We ran rev-vdW-DF2 on CH3N(CH3)CH2CHN(CH3)CH3* → CH3N(CH3)CH2CH* + N(CH3)2* on Al-terminated NiAl(100) (remark: not checked against measurements) and found that its reaction energy E_rxn, non-interacting separate adsorbates is -1.37 eV.
We ran optB88-vdW//rev-vdW-DF2 on the reaction [CH3][N]1[SiH]2[N]([CH3])[C]12[CH3]* → [CH3][N]1[Si]2[N]([CH3])[C]12[CH3]* + H* on Ni(111) (remark: not checked against measurements) and found that its reaction energy E_rxn, non-interacting separate adsorbates is -0.29 eV.
We ran r2SCAN+rVV10//rev-vdW-DF2 on the reaction Al(CH3CH(CH2)CH3)2(Cp)* → Al(CH3CH(CH2)CH3)(Cp)* + CH3CH(CH2)CH3* on Al/Cu-terminated θ-CuAl2(101) (remark: this method puts whole depositions too far uphill) and found that its reaction energy E_rxn, non-interacting separate adsorbates is -0.30 eV.
When the surface step Al(CH3)Cl(ads) → AlCl(ads) + CH3(ads) on Al/Rh-terminated RhAl(110) with a preadsorbed Al(CH3) coverage of 5.9 nm⁻² (1.01 nm² surface supercell) is calculated with rev-vdW-DF2 (remark: this method puts whole depositions too far uphill; the layer rearranges into a higher form than its reference, and a lower one may exist), the reaction energy E_rxn, non-interacting separate adsorbates is 1.25 eV.
When CH3OH* → CH2OH* + H* on Rh(100) is calculated with optB88-vdW//rev-vdW-DF2 (remark: not checked against measurements), the reaction energy E_rxn, non-interacting separate adsorbates is -0.16 eV.
When Ni(PF3)2* → Ni(PF3)* + PF3* on Al-terminated Ni2Al3(10-11) is calculated with rev-vdW-DF2 (remark: this method puts whole depositions too far uphill; an adsorbate has partly split), the reaction energy E_rxn, non-interacting separate adsorbates is -0.39 eV.
When the etch step *OH + *OH → *O + H2O(g) (H2O forming from OH and a neighbouring OH; once the site has reacted with 2 HBr) on clean m-WO3(001) (surface unit cell of 1.08 nm²) is calculated with RPBE//r2SCAN+rVV10 (remark: not checked against measurements; the initial surface may have a lower form), the overall reaction energy to the desorbed products is -0.24 eV and the ΔE_rxn (to adsorbed products) is -0.27 eV.
When the reaction Si-O + HCl → Si-Cl + H-O of one molecule with one Si-O bond in bond-switch-generated a-SiO2 of normal density (attack on Si bonded to 4 O, cleaving one typical 1.61 Å bond to O that bridges 2 Si at 146°) is calculated with rev-vdW-DF2 on r2SCAN+rVV10 geometries (remark: the same calculation in r2SCAN+rVV10 missed its lab check on reaction energies; the glass is a bond-switching model; the attacked bond doesn't fully break), the E(product) − E(empty glass) − E(free molecule) is 1.22 eV.